First-principles data

r2SCAN+rVV10 with HSE06 band edges run on F-43m AlSb(110) on R-3c AlF3(11-20) finished: valence band offset ΔEv (positive if lower in AlF3) = 7.66 eV, conduction band offset ΔEc (positive if lower in AlF3) = -1.54 eV
r2SCAN+rVV10 run on film of L12 NbRh3(110) on rhombohedral B6As(10-11) finished: shortest interatomic distance across the interface = 2.13 Å, interface dipole potential step ΔV = -1.23 eV
r2SCAN+rVV10 run on film of tetragonal Mo2N(001) on cubic CdS(100) finished: shortest interatomic distance across the interface = 2.55 Å, interface dipole potential step ΔV = -2.37 eV
r2SCAN+rVV10 run on film of rhombohedral Pd20Te7(01-12) on orthorhombic La2TiO5(100) (remark: this method failed a lab check: work of separation) finished: work of separation per unit area = 1.16 J/m²
r2SCAN+rVV10 with HSE06 band edges run on NaCl-type NaI(100) covered by hexagonal AlN(10-10) finished: valence band offset ΔEv (positive if lower in NaI) = -0.01 eV, conduction band offset ΔEc (positive if lower in NaI) = 1.17 eV
r2SCAN with HSE06 band edges run on CaSi on GaN(0001) (remark: this method failed its lab check) finished: ΦBn = 0.99 eV, ΦBp = 2.16 eV
r²SCAN run on Si0.5Y0.5O1.27N0.32 gate dielectric on GaN (remark: a learned potential made the glass) finished: volumetric mass density of the gate dielectric = 3.876 g/cc, electronic dielectric constant of the gate insulator = 3.309
r2SCAN+rVV10 with HSE06 band edges run on cubic ZnAl2O4(110) covered by tetragonal InGaSb2(100) [zincblende (110)] finished: valence band offset ΔEv (positive if lower in ZnAl2O4) = 3.48 eV, conduction band offset ΔEc (positive if lower in ZnAl2O4) = -2.45 eV
r2SCAN+rVV10 run on F-43m AlAs(110) on P-4m2 AlInP2(112) [zincblende (110)] finished: work of separation per unit interface area = 2.00 J/m², shortest interatomic distance across the interface = 2.36 Å, interfacial dipole shift = 0.06 eV
a dielectric-dependent hybrid + spin-orbit coupling run on interface of Ba0.5Sr0.5Sn0.5Ti0.5O3 with LaxBi1−xScO3 (x = 0.5), pseudomorphic on Ba0.5Sr0.5Sn0.5Ti0.5O3(001) finished: valence band offset ΔEv (positive if lower in La0.5Bi0.5ScO3) = -1.135 eV, calculated bandgap of Ba0.5Sr0.5Sn0.5Ti0.5O3 = 5.092 eV, calculated bandgap of La0.5Bi0.5ScO3 = 3.831 eV
r2SCAN with HSE06 band edges run on Mo3Hf on ZrO2 (remark: a learned potential made the glass; doubtful) finished: ΦBp = 3.987 eV
HSE06 run on Bi_Si at the NiSi(001)/Si(001) interface, sheet concentration of 1.12×10¹⁴ atoms/cm² (remark: the contact is strongly strained; a lone dopant may differ; an idealized interface; the same calculation in r2SCAN failed its lab check) finished: substitutional impurity energy in the bulk of the silicon, referenced to the principal interfacial site = 1.47 eV, relative energy (Si site in the 3rd Si atomic layer vs. main interface site) = 0.49 eV, energy difference ΔE for Si-site substitution in the first Si atomic layer, measured from the main interface site = 0.00 eV, E_rel (Si site, NiSi atomic layer 2, main interface site = 0) = 0.05 eV, ΔE (substituting for Si in bulk NiSi, relative to the main interface site) = 2.27 eV